DFT results

Cu (#225), ordered alloy with Ir on 1 of 16 Cu sites, neutral Cu15Ir cell of space group Im-3m, uniaxial tension along [110], other stress components relaxed
functional: r2SCAN
distance between the Cu-Cu neighbours that the load stretches most (at 0% tensile strain): 2.518 Å
distance between the Cu-Cu neighbours that the load stretches most (at 1% tensile strain): 2.550 Å
distance between the Cu-Cu neighbours that the load stretches most (at 2.5% tensile strain): 2.599 Å
distance between the Cu-Cu neighbours that the load stretches most (at 5% tensile strain): 2.683 Å
distance between the Cu-Cu neighbours that the load stretches most (at 6.2% tensile strain): 2.725 Å
distance between the Cu-Cu neighbours that the load stretches most (at 7.5% tensile strain): 2.767 Å